Calculated properties

Task: estimate the DFT-PBEsol result for ZrCdAu6Se6 in R3.
Answer: formation energy -0.24 eV/atom